Calculated properties

rock-salt zinc(II) oxide (No. 225); DFT-HSE06 (remark: or more); least vertical distance from the electrons' band to the next, near its edge, in HSE06 3.00 eV; least vertical distance from the electrons' band to the next, near its edge, in HSE06, up to 5 eV 5.00 eV
Ba2BiBrCl6 (Imm2); DFT-HSE06; theoretical band gap 3.00 eV
MgBe2Cl6 (No. 5); r2SCAN+rVV10; formation energy -1.84 eV/atom
V2WO8 (No. 8); DFT-r2SCAN; volume 13.0 Å³/atom
TlFe3Te3 (P21/m); DFT-r2SCAN; formation energy -0.13 eV/atom
rock-salt SrO (Fm-3m); DFT-HSE06; theoretical least direct gap 4.89 eV; vs expt.: smallest direct gap 5.79 eV (NaCl type, single crystal, 2 K, direct gap at X point)
Tl2Ba2O5 (No. 62); DFT-r2SCAN; formation energy -1.77 eV/atom
Li6Zr4S11 (P-1); DFT-r2SCAN; volume 18.8 Å³/atom
AcTaO4 (No. 88); DFT-HSE06; theoretical least direct gap 6.57 eV
ZrMoTc2 (No. 225); DFT-r2SCAN; phonon-limited resistivity at 300 K 13.3 μΩ cm
cesium hexafluorostannate(IV) (No. 164); DFT-r2SCAN; electronic permittivity by r2SCAN 2.14
NH4Cl (P-43m); DFT-r2SCAN; volume 9.4 Å³/atom
KIr2As2 (No. 139); anisotropic Eliashberg theory in PBEsol; superconducting temperature by anisotropic Eliashberg theory 0.0 K
KYCdTe3 (No. 160); DD-r2SCANH with spin-orbit coupling; excess of the least direct gap over the band gap by DD-r2SCANH 0.33 eV
Al2WO6 (No. 162); an independent-particle absorption spectrum (r2SCAN+rVV10, shifted to G0W0's gap); theoretical height of the onset of absorption above the band gap 0.45 eV
K2Zn(TeO3)2 (R-3m); DFT-r2SCAN; density 4.49 g/cm³; cohesive energy 3.71 eV/atom